DFT results

Q: What does DFT (PBEsol) give for the band of the Si-O stretch of OH bonded to Si (mixed with the bend of OH bonded to Si; motion of the slab's own bonds; the higher in wavenumber of 2 such; 4 modes per cell) at the reacting site after the step O-H* + Si(nPr)(OMe)3 → O-Si(nPr)(OMe)2* + MeOH on SiO2(101) (α-cristobalite, 4.9 single silanols/nm²) (1.6 nm² surface cell) (remark: such values missed their lab check in r2SCAN+rVV10; the product may have lower forms)?
A: The intensity-weighted ⟨ν̃_harm⟩ is 956 cm^-1.